DFT results

tetragonal NbRh₂Al (P4/mmm, No. 123) | PET-OMAD-S (machine-learned potential) | formation energy -0.77 eV/atom
tetragonal Sr₄AuGa (P4/mmm, No. 123) | DFT (PBEsol) | formation energy -0.38 eV/atom
orthorhombic In₃SbP₂As₂ (Amm2, No. 38) | DFT (PBEsol) | lowest optical phonon at the zone centre (negative if imaginary) 27.65 cm⁻¹
tetragonal ditungsten boride (I4/mcm, No. 140) | OFR2 | density of states within about 0.2 eV of the Fermi level 0.560 states/eV per atom
tetragonal V₃Al (P4/mmm, No. 123), biaxial ε∥ = -2.4%, (100) plane | DFT (PBEsol) | computed band gap 0.00 eV [observed: unstrained V3Al (phase not stated): band gap 0 eV (a metal, no gap)]
tetragonal MgSe₂ (I4/mcm, No. 140) | HSE06 hybrid DFT | computed band gap 0.51 eV
cubic Zr₃TiN (Pm3̄m, No. 221) | LDA+SOC | density of states within about 0.2 eV of the Fermi level 1.015 states/eV per atom
trigonal ZrSn₃SSe₇ (P3m1, No. 156) | r²SCAN+D3(BJ) | volume 25.7 Å³/atom